When Rb2PuBr4 in C2/m is calculated with r²SCAN+rVV10, the theoretical Eg^SOC is 0.00 eV. When V5Zn2C3 in R-3m is calculated with DFT (r2SCAN), the ρλ along the worst axis is 39.5 ×10⁻¹⁶ Ω m². When YRhGe2 in Immm is calculated with DFT (r2SCAN), the bare plasma frequency ωpl is 3.21 eV, the r.m.s. Fermi speed is 5.50 ×10⁵ m/s, the ρ0 × λ is 27.1 ×10⁻¹⁶ Ω m², the lowest plasma frequency ωp is 1.89 eV, the ħω_p (max) is 4.80 eV and the resistivity scaling figure of merit ρλ for the best axis is 12.7 ×10⁻¹⁶ Ω m². We ran DFT (r2SCAN) on CePm2Sm3N6 in C2/m and found that its cell volume per atom is 16.2 Å3/atom.